Calculated properties

1. C4H5BrClN3 in P-1, No. 2: HISS (remark: doubtful) hole effective mass (harmonic mean over directions) 1.512 mₑ
2. CaO8Se2Tl2 in R-3m, No. 166: GGA-PBEsol hole effective mass (harmonic mean over directions) 1.791 mₑ, elastic tensor component C11 51.26 GPa, elastic tensor component C12 46.13 GPa, elastic tensor component C13 20.81 GPa, elastic tensor component C33 45.52 GPa